According to HSE06, a (101) slab of tetragonal Mn3Ni2 in P4/mmm (10.8 Å film) has a net magnetization of 2.9 Bohr magnetons per atom.
According to PBEsol, Cs2CuMnI2Cl4 in Fmmm has a net magnetization of 0.4 Bohr magnetons per atom.
According to HSE06, tetragonal Ni2Si2Tb in I4/mmm has a net magnetization of 1.3 Bohr magnetons per atom.
According to LDA, a sheet of RuInI6 in C2 (2 layers) has a net magnetization of 0.1 Bohr magnetons per atom.
At the WC level, tetragonal CoCu4Ni5 in P4/mmm shows a net magnetization of 0.3 Bohr magnetons per atom.
According to PBEsol+SOC, a (100) slab of tetragonal Bi2U in P4/nmm (8.8 Å film) (remark: not the ground state) has a net magnetization of 0.6 Bohr magnetons per atom.
At the TASK level, tetragonal HoO4V in I41/amd shows a net magnetization of 0.7 Bohr magnetons per atom.
At the HSE06 level, a (100) slab of monoclinic Ni6PtZn2 in C2/m (7.6 Å film) shows a net magnetization of 0.6 Bohr magnetons per atom.
At the HISS level, a sheet of monoclinic Br4CrLi in P2/m (3 layers) shows a net magnetization of 0.5 Bohr magnetons per atom.
According to r2SCAN, orthorhombic CoMn5 in Cmmm (remark: doubtful) has a net magnetization of 1.0 Bohr magnetons per atom.
According to PBEsol, a (11-20) slab of rhombohedral Al5Co2 in R-3m (4.1 Å film) has a net magnetization of 0.2 Bohr magnetons per atom.
At the r2SCAN+D3(BJ) level, monoclinic MoS2Te2V in Cm shows a net magnetization of 0.2 Bohr magnetons per atom.
At the optPBE-vdW level, NaSmSe2 in R-3m shows a net magnetization of 1.2 Bohr magnetons per atom.
At the r2SCAN level, Eu2Zn4Si3Ge in Amm2 shows a net magnetization of 1.4 Bohr magnetons per atom.
At the LDA level, cubic AlMn3 in Pm-3m shows a net magnetization of 1.0 Bohr magnetons per atom.
According to r2SCAN, BaCuCrTe3 in P21/m has a net magnetization of 0.5 Bohr magnetons per atom.
At the r2SCAN level, monoclinic Co2FeNi4 in Cm shows a net magnetization of 1.3 Bohr magnetons per atom.
According to HSE06, monoclinic Co4Fe4Ni4PdPt3 in C2/m has a net magnetization of 1.6 Bohr magnetons per atom.
At the HSE06 level, ThCr2Si2-type Co2Si2Sm shows a net magnetization of 1.2 Bohr magnetons per atom.
According to PBEsol, the (10-10) surface of CrRh2 in P63/mmc (6.9 Å film) (remark: doubtful) has a net magnetization of 0.2 Bohr magnetons per atom.
According to HSE06, the (100) surface of Y2Co2Ga in Cmmm (3.7 Å film) has a net magnetization of 0.4 Bohr magnetons per atom.
According to SOGGA, a (110) slab of tetragonal F8Fe2Hf in I-42m (7.0 Å film) has a net magnetization of 0.7 Bohr magnetons per atom.
According to PBEsol+SOC, a (11-20) slab of rhombohedral BaF6Mo in R-3m (3.7 Å film) has a net magnetization of 0.2 Bohr magnetons per atom.
According to HSE06+D3(BJ), monoclinic PS4V in C2/m has a net magnetization of 0.3 Bohr magnetons per atom.